Calculated properties

compound; case; method; remark; Ec(L) − E_CBM in the undoped host [eV]; Δ(EL − Ec) of the L conduction valley on doping [eV]
GaAs (F-43m) at a substitutional Zr doping level of 3.4×10²⁰ cm⁻³ (Ga-site dopant fraction x = 1.56%); periodic array of neutral dopants, at the undoped r2SCAN lattice, no spin-orbit coupling; r²SCAN; "not checked against measurements; dopant states pin the Fermi level, so the carrier count is an estimate"; 0.410; -0.011
ZnTe (F-43m) at a substitutional As doping level of 5.6×10²⁰ cm⁻³ (Te-site dopant fraction x = 3.12%); periodic array of neutral dopants, at the undoped r2SCAN+rVV10 lattice, no spin-orbit coupling; TASK on r²SCAN geometries; not checked against measurements; 0.259; 0.025